| Formula | Space group | System | Functional | Largest lasting moment of a d shell in the paramagnet [μB] | Largest instantaneous moment of a d shell [μB] | Mass enhancement of the quasiparticles |
|---|---|---|---|---|---|---|
| tetragonal Al1 Fe2 Si1 | #123 | (110) slab, 7.9 Å thin film | PBEsol+DMFT | 0.975 | 1.914 | 1.921 |